Compound & Space group & System & Functional & Remark & Result & measured \\
\hline
(1 0 0) BaTb$_2$S$_4$ surface & #62 & - & DFT-r2SCAN & - & surface energy per unit area 0.65 J/m^2 & - \\
GdAg$_{11}$GaAs$_3$Se$_{16}$ & #8 & - & DFT-r2SCAN & - & calculated E$_{gap}$ 0.24 eV & - \\
MgIn$_2$SnSb$_4$ & #121 & - & r2SCAN+rVV10 & - & formation energy from the elements -0.20 eV/atom & - \\
(0001) Co$_{19}$Ir$_5$ surface & #166 & slab: large & RPBE & - & E$_{ad}$ of H using RPBE -0.17 eV; E$_{ad}$ of S using RPBE -1.05 eV; RPBE adsorption energy difference E$_{ads}$(H) − E$_{ads}$(S) 0.88 eV & - \\
(1 1 4) Ca$_3$In$_2$N$_3$ surface & #139 & - & DFT-r2SCAN & - & vacuum work function 3.78 eV & - \\
ScVRu$_2$ & #123 & - & DFT-r2SCAN & - & formation energy from the elements -0.52 eV/atom & - \\
Cs$_2$NaYBr$_6$ & #87 & - & DFT-r2SCAN & - & ρ$_{calc}$ 3.91 g/cm³; energy relative to competing phases -15 meV atom⁻¹; cohesive energy 3.56 eV/atom & Cs2NaYBr6 (Fm-3m): density = 3.9 g/cm³ (Ce-doped) \\
LiAgZn4Al2O8 & Pc & - & DFT-r2SCAN & - & cell volume per atom 11.6 Å³/atom & - \\
Sm4Cd2PdPtO12 & P-1 & - & the study of doping limits (r2SCAN, against HSE06's band edges) & - & Fermi-level limit for hole doping, measured upward from the top of the valence band 0.73 eV; n-type doping limit below the CBM 1.02 eV; min(n-type doping limit below CBM, p-type doping limit above VBM) 0.73 eV & - \\
SrCa2WO6 & R3 & - & DFT-HSE06 & - & formation energy from the elements -2.83 eV/atom & - \\
CaNb2O6 & Pnma & - & DFT-r2SCAN & - & ρ$_{calc}$ 4.78 g/cm³; energy relative to competing phases -31 meV atom⁻¹; cohesive energy 6.66 eV/atom & CaNb2O6 (Pbcn): density = 4.76 g/cm³ (from XRD lattice parameters) \\
Ac$_8$Rh$_3$Pd$_{21}$ & #123 & - & DFT-r2SCAN & the magnetic order is undecided & largest atom-resolved magnetic moment 0.50 μ_B; magnetization 0.03 T; magnitude of the spin polarization at the Fermi level 40 %; energy gain of the FM state over the most stable alternative spin configuration 0.0 meV per magnetic atom & - \\
Rb$_{14}$Si$_4$Te$_3$F$_{24}$ & #146 & - & DFT-r2SCAN & - & formation energy from the elements -2.98 eV/atom & - \\
Ba$_4$Cu$_3$O$_6$(CO$_3$) & #160 & - & r2SCAN+U & - & net spin moment 0.00 μB per atom & - \\
Be3(PO4)2 & C2/c & - & DFT-HSE06 & - & formation energy from the elements -2.62 eV/atom & - \\
Th3Cu3Sb4 & I-43d & - & DFT-r2SCAN & - & bulk modulus B 97 GPa & - \\